Calculated properties

Task: estimate the rev-vdW-DF2 result for H2 on C2H5/Ru(10-15) at a precoverage of 5.9 C2H5/nm² (A = 1.35 nm²) (remark: the layer rearranges into a lower form than its reference; it may split as it lands; the search may have missed a lower arrangement of the layer).
Answer: sum of net atomic Bader charges over the adsorbate -0.06 e, adsorption-induced work function change -0.04 eV and highest harmonic vibrational frequency of the adsorbate 2286 cm^-1

Task: estimate the B3LYP-D4/C-PCM result for the second transition state in the aqueous cleavage of the Si-B bond of SiH2(OH)-BH3⁻ (a cluster model of boron-doped silicon) by HF2⁻ (3 further explicit waters, etchant at 1 mol/L, direct path with no adduct; at this point: Si-F forms and Si-B breaks) (remark: continuum solvation is poor at so high a charge).
Answer: Si–B(leaving group) distance 2.349 angstrom, absolute value of the imaginary frequency 42 cm^-1, incipient Si–F bond length 2.932 angstrom and bond angle between the attacking and departing groups 149 deg

Q: What does ωB97M-V//ωB97X-D3(BJ) give for the gas-phase dissociation MoBr4 → MoBr3 + Br (remark: not checked against measurements)?
A: The bond cleavage energy at 0 K is 2.65 eV.

Q: What does HSE06 on r²SCAN geometries give for an O atom (bonded to 1 In, 2 Ga and 1 Zn; 2.71 Å from the defect) at an O vacancy holding one H (charge -1; as H on metal; the missing O was bonded to 1 In, 1 Ga and 1 Zn; nearest metals In at 1.7 Å, Ga at 1.8 Å, Zn at 2.1 Å, Zn at 2.8 Å and Ga at 3.1 Å) in a-InGaZnO4 obtained at a quenching rate of 3 K ps⁻¹ (remark: such values missed their lab check; a learned potential made the glass; metals trap two of the electrons, and in HSE06 such forms are almost never as stable as charge +1)?
A: The C_Q(¹⁷O) is -4.98 MHz.

Q: What does LAK ΔSCF on r²SCAN geometries give for a Ga atom (with a share of the trapped electrons; neighbours O at 1.84, 1.91 and 1.92 Å; nearest metal In at 2.84 Å; 1.83 Å from the defect) at an O vacancy (charge 0; the missing O was bonded to 2 In, 1 Ga and 1 Zn; nearest metals Ga at 1.8 Å, In at 2.1 Å, In at 2.1 Å, Zn at 2.5 Å and Ga at 3.5 Å) in amorphous In-Ga-Zn-O (In:Ga:Zn = 5:1:3) (remark: not checked against measurements; a learned potential made the glass)?
A: The Ga 2p core-level shift (CLS) from the mean Ga binding energy in the pristine film is -0.38 eV.

Task: estimate the PBEsol on HSE06 geometries result for a C atom occupying a N lattice site (C(N)) in 2H-AlN (charge +2, spin 1/2, about Cs symmetry, nucleus: Al with 3 N at 1.81 Å and 1 C at 2.00 Å, 2.0 Å from the atom with the most spin) (remark: this charge is never the stable one; the ground state is unsure; the isotropic part lacks core polarization).
Answer: ²⁷Al isotropic hyperfine coupling constant -9.42 MHz and axial hyperfine coupling constant b of ²⁷Al with A∥ = a + 2b 0.79 MHz

Q: What does LAK on r²SCAN geometries give for crystalline silicon (Fd-3m) with 2.3×10²⁰ cm⁻³ of aluminum impurities occupying 0.463% of the lattice sites (neutral dopants arranged periodically, fixed undoped r2SCAN cell, without spin-orbit interaction) (remark: not checked against measurements)?
A: The depth of E_F below the valence-band edge for rigid undoped-host bands with the same hole count is 0.117 eV and the density of states at the Fermi energy for a rigid-band model of the pristine host with equal hole density is 3e+21 per eV per cm³.

Task: estimate the rev-vdW-DF2 result for H abstraction from adsorbed cyclo[CH2CH2CH2CHCH] giving adsorbed cyclo[CH2CH2CHCHCH] and adsorbed H on Ru/Si-terminated CsCl-type RuSi(110).
Answer: C-H bond length in the transition state (breaking bond) 1.67 angstrom, absolute value of the transition-state imaginary frequency, frozen slab 709 cm^-1, net charge on the adsorbate at the saddle point (Bader partitioning) -0.21 e and ZPVE correction to the forward barrier height -0.14 eV

Q: What does PBE0-D3(BJ)/SMD//B3LYP-D4 give for the aqueous reaction Si(NH2)3-NHSi(NH2)3 + HF + H3O⁺ (Si–N cleavage, silicon nitride cluster model) (1 M pre-complexed etchant, +3 explicit H2O, associative route) (remark: this method missed its lab check; in ωB97M-V/SMD it lies below a neighboring minimum, so is no barrier from that side)?
A: The Gibbs energy of the sixth transition state relative to the separated reactants (H transfer, 25 °C) is -133.1 kJ/mol.

Q: What does r²SCAN ΔSCF on r²SCAN+rVV10 geometries give for a surface Si atom (bonded to 3 O, and to O of the adsorbate; 1.6 Å below the adsorbate-free surface's top heavy atom) beside reacted Hf(OEt)4 (split into C6H15HfO3 (on O) and C2H5O (on Si)) on amorphous SiO2 with 4.1 OH per nm² (coverage 0.34 per nm²) (remark: its lab check passed, but had no case like this; one small patch, and a learned potential made the glass; the surface is metastable, as it has a lower form; other products may be lower)?
A: The Si 2p3/2 binding energy (referenced to the vacuum level of the adsorbate-free surface, calibrated to one measured line) is 108.83 eV, the Si 2p3/2 BE shift from the substrate signal is -0.03 eV, the Si 2p3/2 XPS shift due to initial-state effects, measured from the substrate's own peak is -0.04 eV and the final-state (screening) contribution to the Si 2p3/2 binding energy shift from the substrate line is 0.01 eV.

Task: estimate the r²SCAN+rVV10//rev-vdW-DF2 result for AlH2F(ads) on Rh(111) (remark: the same calculation in rev-vdW-DF2 missed its lab check on binding energies; a bond is so stretched that an adsorbate may be little more than its pieces; the slab's lower magnetic state isn't used).
Answer: Gibbs free energy change on adsorption (harmonic) at 200 °C and 10 Pa -2.90 eV, Gibbs free energy change on adsorption (harmonic) at 300 °C and 10 Pa -2.66 eV and Gibbs free energy change on adsorption (harmonic) at 400 °C and 10 Pa -2.42 eV

Task: estimate the harmonic transition-state theory on r²SCAN+rVV10//rev-vdW-DF2 result for the bond scission of adsorbed MoOF that gives MoO* and F* on molybdenum (321) (remark: the same calculation in rev-vdW-DF2 missed its lab check on barriers).
Answer: log10 of the forward rate constant in s⁻¹ at 200 °C 8.3, log10 of the forward rate constant in s⁻¹ at 300 °C 9.1, log10 of the forward rate constant in s⁻¹ at 400 °C 9.6 and base-10 logarithm of the per-site reverse rate constant in s⁻¹ at 300 °C and unit coverages 3.8

Task: estimate the DFT-HSE06 result for Ge on Si's site in β-Si3N4 (P63/m) (with the pure elements as reservoirs) (remark: not checked against measurements).
Answer: defect formation enthalpy with the Fermi energy at midgap 2.60 eV, most stable charge state with the Fermi level at midgap 0.00 e, formation energy (charge 0, Fermi level at VBM) 2.60 eV and formation energy (charge -2, Fermi level at VBM) 12.08 eV

Q: What does PBE0-D3(BJ)//ωB97X-D3(BJ) give for the gas-phase dissociative ionization e⁻ + Sn(OMe) → Sn + OCH3⁺ (rearranged) + 2 e⁻ (remark: not checked against measurements; an atom's spin-orbit lowering may be too small)?
A: The thermodynamic energy threshold E_thr at 0 K is 10.36 eV.

Task: estimate the HSE06 ΔSCF on r²SCAN+rVV10 geometries result for a surface O atom (bonded to 3 Ga; 1.6 Å below the surface's top heavy atom; one of 4 alike) of fluorinated β-Ga2O3(010), with 2.9 terminal F and 8.7 bridging F per nm² (remark: its lab check passed, but had no case like this; the surface is metastable, as it has a lower form).
Answer: O 1s XPS binding energy on the vacuum scale with single-line experimental calibration 537.52 eV and O 1s BE shift from the substrate signal -0.39 eV

Q: What does LAK on r²SCAN geometries give for a Zn atom (neighbours O at 1.95, 1.98 and 2.08 Å; H at 1.75 Å; nearest metal Zn at 2.80 Å; 1.75 Å from the defect) at interstitial H (charge -1; as H on metal; nearest metals Zn at 1.7 Å, Zn at 1.8 Å, Zn at 2.7 Å, Zn at 3.1 Å and Zn at 3.2 Å) in amorphous In-Ga-Zn-O (In:Ga:Zn = 5:1:6) (remark: such values missed their lab check; a learned potential made the glass; usually not the lowest form at this charge)?
A: The ⁶⁷Zn C_Q is 29.3 MHz and the η_Q is 0.39.